crystal  system  theory  remark  result
cubic diindium trioxide  N_O center, charge -1, atom: O with 4 In at 2.14 to 2.30 Å, 2.9 Å from the defect  PBEsol ΔSCF on r2SCAN geometries  such values missed their lab check  O 1s core-level binding energy shift from the defect-free crystal -0.61 eV
amorphous In-Ga-Zn oxide (In:Ga:Zn = 1:3:6)  Zn atom (bonded to 4 O; 2.59 Å from the defect) at interstitial H (charge +1; as a hydroxyl; nearest metals Ga at 2.4 Å, Zn at 2.4 Å, Zn at 2.6 Å, Ga at 3.2 Å and Zn at 3.4 Å)  LAK on r2SCAN geometries  such values missed their lab check; a learned potential made the glass; the sign means little, as η is near 1  zinc-67 quadrupolar coupling C_Q 33.4 MHz